[HSE06 with r2SCAN's spin-orbit shift] 1L-WSTe/1L-BiTeCl (remark: unreliable, as it has next to no gap): calculated bandgap of BiTeCl = 1.54 eV, calculated bandgap of WSTe = 1.65 eV
[HSE06 with r2SCAN's spin-orbit shift] 1L-CaFI/1L-CdI2: calculated bandgap of CdI2 = 3.12 eV, calculated bandgap of CaFI = 5.25 eV